{"compound": "monoclinic HfNp2Rb3S6", "space_group": "#12", "method": "r2SCAN+rVV10", "Np-site μ_spin magnitude (incl. SOC) [μB]": 3.45}
{"compound": "rhombohedral F3FrMn", "space_group": "#166", "method": "r2SCAN+U", "Mn-site μ_spin magnitude (incl. SOC) [μB]": 4.25}
{"compound": "orthorhombic Fe14IrZn", "space_group": "#65", "method": "DFT-r2SCAN", "Fe-site μ_spin magnitude (incl. SOC) [μB]": 2.85, "Ir-site μ_spin magnitude (incl. SOC) [μB]": 0.72, "total spin moment (SOC included) [μB per formula unit]": 38.51}
{"compound": "SrScSb", "space_group": "I4/mmm", "method": "r2SCAN+rVV10", "Sc-site μ_spin magnitude (incl. SOC) [μB]": 0.53, "total spin moment (SOC included) [μB per formula unit]": 0.87}
{"compound": "PbNiCr2O8", "space_group": "P-3m1", "method": "r2SCAN+U", "Ni-site μ_spin magnitude (incl. SOC) [μB]": 1.69, "total spin moment (SOC included) [μB per formula unit]": 2.00}
{"compound": "cubic F6Fr2MoRb", "space_group": "#225", "method": "r2SCAN+U", "Mo-site μ_spin magnitude (incl. SOC) [μB]": 1.75, "total spin moment (SOC included) [μB per formula unit]": 3.00}
{"compound": "AcRh2O6", "space_group": "P-31m", "method": "DFT-r2SCAN", "Rh-site μ_spin magnitude (incl. SOC) [μB]": 0.67, "O-site μ_spin magnitude (incl. SOC) [μB]": 0.17}
{"compound": "orthorhombic AgCsPaS3", "space_group": "#63", "method": "r2SCAN+rVV10", "Pa-site μ_spin magnitude (incl. SOC) [μB]": 0.86}
{"compound": "tetragonal FePt2V", "space_group": "#123", "method": "DFT-r2SCAN", "Fe-site μ_spin magnitude (incl. SOC) [μB]": 3.27, "Pt-site μ_spin magnitude (incl. SOC) [μB]": 0.19}
{"compound": "orthorhombic Fe5NiTa6", "space_group": "#71", "method": "DFT-r2SCAN", "Ta-site μ_spin magnitude (incl. SOC) [μB]": 0.29, "Fe-site μ_spin magnitude (incl. SOC) [μB]": 1.68, "Ni-site μ_spin magnitude (incl. SOC) [μB]": 0.48, "total spin moment (SOC included) [μB per formula unit]": 4.57}
{"compound": "orthorhombic KO5PuSr2", "space_group": "#71", "method": "DFT-r2SCAN", "Pu-site μ_spin magnitude (incl. SOC) [μB]": 2.61}
{"compound": "hexagonal CCsO5Pu", "space_group": "#194", "method": "DFT-r2SCAN", "Pu-site μ_spin magnitude (incl. SOC) [μB]": 2.34}
{"compound": "rhombohedral AgCd2O6Pu", "space_group": "#146", "method": "DFT-r2SCAN", "Pu-site μ_spin magnitude (incl. SOC) [μB]": 1.18}
{"compound": "tetragonal FeNbPt14", "space_group": "#123", "method": "DFT-r2SCAN", "Fe-site μ_spin magnitude (incl. SOC) [μB]": 3.57}
{"compound": "CsAgPuCl5", "space_group": "C2/c", "method": "r2SCAN+U", "Pu-site μ_spin magnitude (incl. SOC) [μB]": 4.57, "total spin moment (SOC included) [μB per formula unit]": 4.86}
{"compound": "cubic CrFr2H6K", "space_group": "#225", "method": "DFT-r2SCAN", "Cr-site μ_spin magnitude (incl. SOC) [μB]": 2.21}